Mo2Al3 [I4/mmm] by GGA-PBEsol → reflectance at 589 nm 55.94 %, refractive index at 589 nm 2.965, extinction coefficient at 589 nm 3.346, refractive index at 193 nm 1.694, extinction coefficient at 193 nm 3.051
Y₄P₃Bi [Pm-3m] by SOGGA → reflectance at 589 nm 37.87 %, refractive index at 589 nm 3.103, extinction coefficient at 589 nm 1.773, refractive index at 193 nm 1.675, extinction coefficient at 193 nm 2.149
MoRu₄Cu [I422] by GGA-PBEsol → reflectance at 589 nm 65.59 %, refractive index at 589 nm 4.508, extinction coefficient at 589 nm 4.698, refractive index at 193 nm 0.920, extinction coefficient at 193 nm 2.594
ZnHfN₂ [I4₁/amd] by HSE06+BSE → reflectance at 589 nm 26.28 %, refractive index at 589 nm 3.103
MnNiZn4Cd2 [P4/mmm] by GGA-PBEsol → reflectance at 589 nm 59.50 %, refractive index at 589 nm 2.938, extinction coefficient at 589 nm 3.676, refractive index at 193 nm 0.668, extinction coefficient at 193 nm 2.029
Bi2FeAlO6 [P4/mmm] by GGA-PBEsol (remark: doubtful) → reflectance at 589 nm 28.75 %, refractive index at 589 nm 3.094, extinction coefficient at 589 nm 0.781, refractive index at 193 nm 2.147, extinction coefficient at 193 nm 2.299
Pd₄Ag₅ [C2/m] by LDA → reflectance at 589 nm 60.75 %, refractive index at 589 nm 2.423, extinction coefficient at 589 nm 3.602, refractive index at 193 nm 1.038, extinction coefficient at 193 nm 1.358
Bi₂LaAlO₆ [P4/mmm] by MS0 → reflectance at 589 nm 43.20 %, refractive index at 589 nm 4.060, extinction coefficient at 589 nm 1.728, refractive index at 193 nm 0.499, extinction coefficient at 193 nm 0.915